Calculated properties

The (11-20) face of titanium tin nitride (Ti2SnN) (space group No. 160) (9.2 Å film) was studied in PET-MAD-S 1.6 (machine-learned potential), where its E_surf equals 1.76 J/m^2.